{"formula": "AuCaCuGe₂", "sg": "I4̄m2", "case": "(100) facet, 10.6 Å film", "xc": "mBEEF", "remark": "doubtful: it includes the strain energy of another functional's geometry", "surface energy [J m-2]": 1.0}
{"formula": "Co₂Cs₄F₂S₃Se", "sg": "Cm", "xc": "DFT (r2SCAN)", "volume [Å3/atom]": 23}